At the PBE level, TaSc (space group No. 164) shows an E_form of 0.22 eV/atom. According to PBE0@PBE, AlSb (space group F-43m) (at 4.5 GPa) has a calculated direct gap E_g,dir of 3.452 eV. Experimentally, AlSb (F-43m) at ambient pressure has a smallest direct gap of 2.22 eV (300 K). At the PBEsol level, Sn2Sc2O7 (space group No. 227) (P = 12 GPa) shows a cell volume per atom of 11.0 Å³ per atom. At the LDA level, Ga3NSb2 (space group No. 119) shows a mean density of states in a window of roughly ±0.2 eV centred on E_F of 0.328 states/eV per atom. At the EAM (force field) level, TiTaCo6 (space group P4/mmm) (+3.6% uniaxial strain along [100], other dimensions held) shows an energy difference ΔE with respect to the unstrained lattice of 11.12 meV per atom and a uniaxial stress σ (positive in tension) of 7.604 GPa. At the r2SCAN level, VLa2KO6 (space group No. 12) shows a net magnetic moment μ of 0.00 μB per atom. At the WC level, CsRbSCl6 (space group P4/nmm) shows a total energy with respect to the F-43m-ordered phase of -1.851 meV per atom. At the PBEsol level, PtCu3Al8 (space group C222) (+1.5% biaxial strain in the (001) plane) shows a cell volume per atom of 15.1 Å³ per atom. At the revPBE level, a 2D sheet of hafnium(IV) sulfide (HfS2) shows a valence band maximum below the vacuum level of 6.23 eV. According to PBEsol, ordered GeSe0.5Te0.5 (space group No. 156) (+0.75% uniaxial strain parallel to [11-20]) has an energy difference ΔE with respect to the unstrained lattice of 0.283 meV per atom and a uniaxial stress σ (positive in tension) of 0.588 GPa. At the PBE level, lead titanium oxide (PbTiO3) (space group No. 221) (constrained to the PbHfO3 lattice) (remark: without LO-TO splitting) shows an ω_max(Γ) of 384 cm-1. As measured, unstrained PbTiO3 (tetragonal, P4mm) has a highest zone-centre phonon of 794 cm⁻¹ (single crystal, A1(LO3) mode, Raman). At the PBEsol level, PbZnTe2 (space group R-3m) shows an E_form of -0.24 eV/atom.